DFT results

Crystal	System	Theory	Remark	Energy of the molecule beside the bond before it reacts (relative to the free gas and the empty glass) [eV]
organosilicate glass (SiCOH) with CH3/Si = 2/3 (Si₂₇C₁₈O₄₅H₅₄ model)	reaction Si-CH3 + CH3OH → Si-OCH3 + CH4 of one molecule with one Si-CH3 bond, site selected as typical, Si–C distance 1.83 Å, first shell of 3 O and 1 C for the attacked Si, 3 H and 1 Si for the leaving C, Si–C–neighbor angles 108°, 111°, 113°	r²SCAN on r²SCAN+rVV10 geometries	not checked against measurements; the glass is a bond-switching model	0.26
phosphosilicate glass with one P to eight Si (modelled as Si32P4O74)	reaction Si-O + HCl → Si-Cl + H-O of one molecule with one Si-O bond, at one 1.63 Å bond picked for a low transition state, with the attacked Si bonded to 4 O, and the leaving O to 2 Si at an angle of 137° to the bond	r²SCAN+rVV10	not checked against measurements; the glass is a bond-switching model	-0.43
regular-density glassy SiO₂ (structure created by bond switching)	reaction Si-O + H2O → Si-OH + H-O of one molecule with one Si-O bond, local geometry of one site selected for a low transition state: Si–O 1.62 Å, Si–O–Si 122°, 4 O nearest neighbours at the attacked Si, 2 Si at the leaving O	r²SCAN+rVV10	not checked against measurements; the glass is a bond-switching model	-0.61
Si₃₆N₂₂C₂₈H₅₄ model of a-SiCN:H at 39 at% H	reaction Si-CH3 + H2O → Si-OH + CH4 of one molecule with one Si-CH3 bond, site selected as typical, Si–C distance 1.87 Å, first shell of 2 N and 2 C for the attacked Si, 3 H and 1 Si for the leaving C, Si–C–neighbor angles 110°, 111°, 113°	r²SCAN+rVV10	not checked against measurements; the glass is a bond-switching model	-0.67
hydrogenated amorphous SiC with 42 atomic percent hydrogen (simulated as Si₄₀C₄₄H₆₀)	reaction Si-H + NH3 → Si-NH2 + H2 of one molecule with one Si-H bond, cleavage of one typical 1.49 Å bond between the attacked Si (bonded to 2 H, 2 C) and H (bonded to 1 Si)	PBE0-D3(BJ) on r²SCAN+rVV10 geometries	not checked against measurements; the glass is a bond-switching model	-0.06
borophosphosilicate glass with three B and two P to 14 Si (modelled as Si28B6P4O75)	reaction P-O + HF → P-F + H-O of one molecule with one P-O bond, at one 1.57 Å bond picked for a low transition state and for a low product, with the attacked P bonded to 4 O, and the leaving O to 1 P and 1 Si at an angle of 151° to the bond	r²SCAN+rVV10	not checked against measurements; the glass is a bond-switching model	-0.70
fluorinated silica glass (SiOF) at 7 at.% F (simulated as Si₃₆F₈O₆₈)	reaction Si-F + H2 → Si-H + HF of one molecule with one Si-F bond, cleavage of one typical 1.59 Å bond between the attacked Si (bonded to 1 F, 3 O) and F (bonded to 1 Si)	r²SCAN on r²SCAN+rVV10 geometries	not checked against measurements; the glass is a bond-switching model	-0.01
amorphous Si2N2O	reaction Si-O + HBr → Si-Br + H-O of one molecule with one Si-O bond, at one 1.64 Å bond picked as typical, with the attacked Si bonded to 1 O and 3 N, and the leaving O to 2 Si at an angle of 126° to the bond	rev-vdW-DF2 on r²SCAN+rVV10 geometries	not checked against measurements; a learned potential made the glass	0.30